Simulation summary

| formula | space group | case | functional | result |
|---|---|---|---|---|
| V1.5Cr0.5WO6 | P42/mnm | random alloy | r2SCAN+U | net magnetic spin moment μ_spin 0.00 μB/atom |
| LaAuInGa2 | Imm2, No. 44 | - | r2SCAN meta-GGA | Vzz(Au) -4.99 ×10²¹ V/m²; EFG asymmetry parameter η at the Au site 0.45 |
| SrPtIn4 | Cmcm, No. 63 | - | r2SCAN meta-GGA | Vzz(Pt) 4.33 ×10²¹ V/m²; EFG asymmetry parameter η at the Pt site 0.23 |
| CsLiOs2O8 | C2/m, No. 12 | 189Os Mössbauer resonance | r2SCAN meta-GGA | Os Mössbauer quadrupole coupling constant e²qQ -6.98 mm/s; Vzz(Os) -9.80 ×10²¹ V/m²; EFG asymmetry parameter η at the Os site 0.45 |